{"compound": "monoclinic PdSn₄S₃", "space_group": "Pm, monoclinic", "method": "r2SCAN+rVV10", "mean imaginary dielectric constant ε₂ due to interband transitions at wavelengths of 800 to 2500 nm": 11}
{"compound": "tetragonal MgPd₁₅Sb₄", "space_group": "P4/mmm, tetragonal", "method": "r²SCAN", "mean imaginary dielectric constant ε₂ due to interband transitions at wavelengths of 800 to 2500 nm": 40}
{"compound": "triclinic AuSnTe₃", "space_group": "P1̄, triclinic", "method": "r2SCAN+rVV10", "mean imaginary dielectric constant ε₂ due to interband transitions at wavelengths of 800 to 2500 nm": 18}
{"compound": "tetragonal HfTiAg₄", "space_group": "P4/mmm, tetragonal", "method": "r²SCAN", "mean imaginary dielectric constant ε₂ due to interband transitions at wavelengths of 800 to 2500 nm": 30}
{"compound": "tetragonal ZrIr₄Zn₂Ga", "space_group": "P4/mmm, tetragonal", "method": "r²SCAN", "mean imaginary dielectric constant ε₂ due to interband transitions at wavelengths of 800 to 2500 nm": 17}
{"compound": "monoclinic AuRuTe₄", "space_group": "P2/m, monoclinic", "method": "r2SCAN+rVV10", "mean imaginary dielectric constant ε₂ due to interband transitions at wavelengths of 800 to 2500 nm": 25}
{"compound": "Sc2Ir5InSi2", "space_group": "P4/mbm", "method": "r²SCAN", "mean imaginary dielectric constant ε₂ due to interband transitions at wavelengths of 800 to 2500 nm": 31}
{"compound": "tetragonal Sr₂CaSn₉", "space_group": "P4/mmm, tetragonal", "method": "r²SCAN", "mean imaginary dielectric constant ε₂ due to interband transitions at wavelengths of 800 to 2500 nm": 88}
{"compound": "hexagonal NdPdTl", "space_group": "P6̄2m, hexagonal", "method": "r²SCAN", "mean imaginary dielectric constant ε₂ due to interband transitions at wavelengths of 800 to 2500 nm": 30}
{"compound": "tetragonal ScCoIr₂B", "space_group": "P4/mmm, tetragonal", "method": "r²SCAN", "mean imaginary dielectric constant ε₂ due to interband transitions at wavelengths of 800 to 2500 nm": 13}
{"compound": "monoclinic Zr₃Ag₂In₄", "space_group": "C2/m, monoclinic", "method": "r²SCAN", "mean imaginary dielectric constant ε₂ due to interband transitions at wavelengths of 800 to 2500 nm": 28}
{"compound": "Y2Rh3IrP4", "space_group": "P-4m2", "method": "r²SCAN", "mean imaginary dielectric constant ε₂ due to interband transitions at wavelengths of 800 to 2500 nm": 23}
{"compound": "ScTiTe4", "space_group": "P2/m", "method": "r2SCAN+rVV10", "mean imaginary dielectric constant ε₂ due to interband transitions at wavelengths of 800 to 2500 nm": 14}
{"compound": "monoclinic Y₆As₅Se", "space_group": "C2/m, monoclinic", "method": "r²SCAN", "mean imaginary dielectric constant ε₂ due to interband transitions at wavelengths of 800 to 2500 nm": 0.17}
{"compound": "Sc6ZrS8", "space_group": "Fm-3m", "method": "r²SCAN", "mean imaginary dielectric constant ε₂ due to interband transitions at wavelengths of 800 to 2500 nm": 11}
{"compound": "orthorhombic V₃Co₅", "space_group": "Cmmm, orthorhombic", "method": "r²SCAN", "mean imaginary dielectric constant ε₂ due to interband transitions at wavelengths of 800 to 2500 nm": 38}
{"compound": "hexagonal Zr₆TiGa₂", "space_group": "P6̄2m, hexagonal", "method": "r²SCAN", "mean imaginary dielectric constant ε₂ due to interband transitions at wavelengths of 800 to 2500 nm": 43}
{"compound": "YAu2Al5", "space_group": "Immm", "method": "r²SCAN", "mean imaginary dielectric constant ε₂ due to interband transitions at wavelengths of 800 to 2500 nm": 30}
{"compound": "tetragonal ZrTa₄Mn₅", "space_group": "P4/mmm, tetragonal", "method": "r²SCAN", "mean imaginary dielectric constant ε₂ due to interband transitions at wavelengths of 800 to 2500 nm": 16}
{"compound": "trigonal TiV₃Ga₂C₂", "space_group": "P3m1, trigonal", "method": "r²SCAN", "mean imaginary dielectric constant ε₂ due to interband transitions at wavelengths of 800 to 2500 nm": 29}
{"compound": "orthorhombic TaAlB", "space_group": "Cmcm, orthorhombic", "method": "r²SCAN", "mean imaginary dielectric constant ε₂ due to interband transitions at wavelengths of 800 to 2500 nm": 15}
{"compound": "ScZnSi", "space_group": "P63/mmc", "method": "r²SCAN", "mean imaginary dielectric constant ε₂ due to interband transitions at wavelengths of 800 to 2500 nm": 32}
{"compound": "hexagonal ScFe₆Ge₆", "space_group": "P6/mmm, hexagonal", "method": "r²SCAN", "mean imaginary dielectric constant ε₂ due to interband transitions at wavelengths of 800 to 2500 nm": 37}
{"compound": "rhombohedral CoIr₃", "space_group": "R3̄m, rhombohedral", "method": "r²SCAN", "mean imaginary dielectric constant ε₂ due to interband transitions at wavelengths of 800 to 2500 nm": 82}